At the rVV10 level, As₂TeSeCl₂ (P-1) shows a ρ of 4.393 g/cc, a mean nearest-neighbour (NN) spacing of 2.701 Å, a cell length a of 6.708 Å, a b lattice parameter of 7.712 Å, a c lattice constant of 7.720 Å and a mean separation ⟨d⟩ between selenium and its 3 closest neighbors of 2.612 Å.
At the PBEsol level, MgCdHgS₃ (P3m1) shows a ρ of 4.947 g/cc, a mean nearest-neighbour (NN) spacing of 2.491 Å, a cell length a of 4.104 Å, a c lattice constant of 9.974 Å and an average of the 4 shortest interatomic distances from the S site of 2.508 Å.
At the r2SCAN level, ZnHg₄Se₄Te (I-4m2) shows a ρ of 7.464 g/cc, a mean nearest-neighbour (NN) spacing of 2.639 Å, a cell length a of 4.341 Å, a c lattice constant of 30.96 Å and an average of the 4 shortest interatomic distances from the Zn site of 2.505 Å.
At the HSE06 level, Ca₃Ta₂O₈ (R-3m) shows a ρ of 5.338 g/cc, a mean nearest-neighbour (NN) spacing of 1.943 Å, a cell length a of 5.941 Å, a c lattice constant of 18.62 Å and an average distance from the Ca site to the atoms in its nearest-neighbour shell of 2.365 Å.
According to r2SCAN, Nb₃Mn₂Pd (P4/mmm) has a ρ of 9.133 g/cc, a mean nearest-neighbour (NN) spacing of 2.659 Å, a cell length a of 2.971 Å, a c lattice constant of 10.20 Å and an average distance from the Nb site to the atoms in its nearest-neighbour shell of 2.826 Å.
At the r2SCAN level, Hf₄W (I4/m) shows a ρ of 14.24 g/cc, a mean nearest-neighbour (NN) spacing of 2.824 Å, a cell length a of 7.836 Å, a c lattice constant of 3.410 Å and an average of the 14 shortest interatomic distances from the Hf site of 3.231 Å.
At the PBEsol level, CoTiNi₂N (P4/mmm) (remark: doubtful) shows a ρ of 7.481 g/cc, a mean nearest-neighbour (NN) spacing of 2.027 Å, a cell length a of 3.771 Å, a c lattice constant of 3.718 Å and an average of the 12 shortest interatomic distances from the Ti site of 2.654 Å.
At the r2SCAN level, ScV₂N₃ (Immm) shows a ρ of 5.555 g/cc, a mean nearest-neighbour (NN) spacing of 2.058 Å, a cell length a of 2.959 Å, a b lattice parameter of 4.222 Å, a c lattice constant of 9.038 Å and an average of the 6 shortest interatomic distances from the V site of 2.097 Å.
At the PBEsol level, WSn (I4/mmm) shows a ρ of 12.40 g/cc, a mean nearest-neighbour (NN) spacing of 2.779 Å, a cell length a of 3.198 Å, a c lattice constant of 15.84 Å and an average of the 13 shortest interatomic distances from the W site of 2.941 Å.
According to r2SCAN, Zn₇Sb (P-6m2) has a ρ of 7.068 g/cc, a mean nearest-neighbour (NN) spacing of 2.652 Å, a cell length a of 6.191 Å, a c lattice constant of 4.102 Å and an average of the 12 shortest interatomic distances from the Zn site of 2.905 Å.
At the r2SCAN level, Bi3InO (Pm-3m) shows a ρ of 10.00 g/cc, a mean nearest-neighbour (NN) spacing of 2.713 Å, a cell length a of 5.010 Å and an average of the 12 shortest interatomic distances from the In site of 3.543 Å.
At the r2SCAN level, Zr2TaCN (C2) shows a ρ of 9.214 g/cc, a mean nearest-neighbour (NN) spacing of 2.213 Å, a cell length a of 9.697 Å, a b lattice parameter of 5.615 Å, a c lattice constant of 6.143 Å and a cell angle beta (conventional cell) of 122.9 degrees.
At the r2SCAN level, GeHfO4 (Cmmm) shows a ρ of 8.001 g/cc, a mean nearest-neighbour (NN) spacing of 1.932 Å, a cell length a of 6.487 Å, a b lattice parameter of 6.624 Å, a c lattice constant of 3.044 Å and an average of the 6 shortest interatomic distances from the Hf site of 2.058 Å.
At the r2SCAN level, AlIn3PAsSb2 (Cm) shows a ρ of 5.078 g/cc, a mean nearest-neighbour (NN) spacing of 2.611 Å, a cell length a of 14.58 Å, a b lattice parameter of 4.347 Å, a c lattice constant of 7.554 Å and a cell angle beta (conventional cell) of 99.93 degrees.
According to r2SCAN, Cd₂Sn₂SSe₃ (Pmm2) has a ρ of 6.164 g/cc, a mean nearest-neighbour (NN) spacing of 2.829 Å, a cell length a of 4.096 Å, a b lattice parameter of 5.888 Å, a c lattice constant of 8.168 Å and an average of the 6 shortest interatomic distances from the Cd site of 2.856 Å.
At the r2SCAN level, Ni₂Si (dinickel silicide) (P-62m) shows a ρ of 7.513 g/cc, a mean nearest-neighbour (NN) spacing of 2.320 Å, a cell length a of 6.360 Å, a c lattice constant of 2.754 Å and an average distance from the Ni site to the atoms in its nearest-neighbour shell of 2.439 Å. In the lab, Ni2Si (Pnma) shows a density of 7.2 g/cm³ (290 K).
According to r2SCAN, Ag₂HfAs₂ (P-3m1) has a ρ of 9.014 g/cc, a mean nearest-neighbour (NN) spacing of 2.684 Å, a cell length a of 4.085 Å, a c lattice constant of 6.935 Å and an average of the 4 shortest interatomic distances from the Ag site of 2.707 Å.
According to r2SCAN, AuCu₅Al₂ (I4/mmm) has a ρ of 9.114 g/cc, a mean nearest-neighbour (NN) spacing of 2.632 Å, a cell length a of 5.288 Å, a c lattice constant of 7.412 Å and an average of the 12 shortest interatomic distances from the Al site of 2.636 Å.
According to r2SCAN, SrCd₂O₃ (Immm) has a ρ of 6.681 g/cc, a mean nearest-neighbour (NN) spacing of 2.285 Å, a cell length a of 3.397 Å, a b lattice parameter of 4.573 Å, a c lattice constant of 11.53 Å and an average of the 5 shortest interatomic distances from the Cd site of 2.267 Å.
At the r2SCAN level, SrZnO2 (P4/mmm) shows a ρ of 5.578 g/cc, a mean nearest-neighbour (NN) spacing of 2.170 Å, a cell length a of 4.030 Å, a c lattice constant of 3.391 Å and an average of the 4 shortest interatomic distances from the Zn site of 2.015 Å.
At the r²SCAN+D3(BJ) level, Pt4Te3SSe4 (Cm) shows a ρ of 9.401 g/cc, a mean nearest-neighbour (NN) spacing of 2.533 Å, a cell length a of 10.55 Å, a b lattice parameter of 7.641 Å, a c lattice constant of 8.412 Å and a cell angle beta (conventional cell) of 128.1 degrees.
According to r2SCAN, AlGa₃Sb₃As (Pm) has a ρ of 5.128 g/cc, a mean nearest-neighbour (NN) spacing of 2.562 Å, a cell length a of 7.006 Å, a b lattice parameter of 4.249 Å, a c lattice constant of 7.358 Å and a cell angle beta (conventional cell) of 90.01 degrees.
At the r2SCAN level, Ni5AlAs (P4/mmm) shows a ρ of 7.919 g/cc, a mean nearest-neighbour (NN) spacing of 2.369 Å, a cell length a of 3.616 Å, a c lattice constant of 6.342 Å and an average of the 12 shortest interatomic distances from the Al site of 2.514 Å.
According to r2SCAN, Cd₂Si₂P₃Sb (C2) has a ρ of 4.425 g/cc, a mean nearest-neighbour (NN) spacing of 2.372 Å, a cell length a of 12.18 Å, a b lattice parameter of 5.809 Å, a c lattice constant of 5.922 Å and a cell angle beta (conventional cell) of 117.4 degrees.
At the HSE06 level, Tl₂HfZrS₄Cl₂ (Pm) shows a ρ of 5.336 g/cc, a mean nearest-neighbour (NN) spacing of 2.637 Å, a cell length a of 8.508 Å, a b lattice parameter of 3.721 Å, a c lattice constant of 8.916 Å and a mean separation ⟨d⟩ between hafnium and its 6 closest neighbors of 2.539 Å.
At the r2SCAN level, Cs₅K₃S₂Se₂ (Cm) shows a ρ of 3.186 g/cc, a mean nearest-neighbour (NN) spacing of 3.409 Å, a cell length a of 18.88 Å, a b lattice parameter of 5.709 Å, a c lattice constant of 9.858 Å and a cell angle beta (conventional cell) of 99.97 degrees.
At the r2SCAN level, In₂Si₂S₃O₃ (P1) shows a ρ of 4.146 g/cc, a mean nearest-neighbour (NN) spacing of 1.912 Å, a cell length a of 5.553 Å, a b lattice parameter of 5.710 Å, a c lattice constant of 6.149 Å and an average of the 3 shortest interatomic distances from the In site of 2.247 Å.
At the r2SCAN level, PbMgSSe (P-4m2) shows a ρ of 4.662 g/cc, a mean nearest-neighbour (NN) spacing of 2.619 Å, a cell length a of 4.343 Å, a c lattice constant of 12.94 Å and an average of the 4 shortest interatomic distances from the Pb site of 2.893 Å.
At the r2SCAN level, Ti2Co (I4/mcm) shows a ρ of 5.816 g/cc, a mean nearest-neighbour (NN) spacing of 2.515 Å, a cell length a of 5.841 Å, a c lattice constant of 5.177 Å and an average of the 15 shortest interatomic distances from the Ti site of 2.939 Å.
According to HSE06, InGaAl2P3Sb (Cm) has a ρ of 3.984 g/cc, a mean nearest-neighbour (NN) spacing of 2.422 Å, a cell length a of 13.38 Å, a b lattice parameter of 4.060 Å, a c lattice constant of 7.058 Å and a cell angle beta (conventional cell) of 99.86 degrees.
According to r2SCAN, Ag₃VTe₄ (P-43m) has a ρ of 5.604 g/cc, a mean nearest-neighbour (NN) spacing of 2.654 Å, a cell length a of 6.401 Å and a mean separation ⟨d⟩ between silver and its 4 closest neighbors of 2.723 Å.
According to r2SCAN, B₆Si (R-3m) has a ρ of 2.361 g/cc, a mean nearest-neighbour (NN) spacing of 1.785 Å, a cell length a of 6.171 Å, a c lattice constant of 11.90 Å and a mean separation ⟨d⟩ between silicon and its 3 closest neighbors of 1.951 Å. When B6Si (Pnnm) is measured, the density is 2.47 g/cm³ (specific gravity).